[r²SCAN] Y2InGe2 (P4/mbm): reflectance at 300 nm = 54 %, transmittance of daylight through a film 10 nm thick = 23 %, contrast of the reflectance between polarisations at 300 nm = 21 points, ratio of the second-greatest to the greatest of the three principal plasma energies = 0.86
[PBEsol] BiSbTe2 (P3m1), wavelength: 300, thickness: 10: reflectance at 300 nm = 71 %, plasmonic quality −ε1/ε2 at 300 nm = 1.87, lightness L* = 92, redness a* = 0.00, yellowness b* = 0.00, chroma C* = 0.00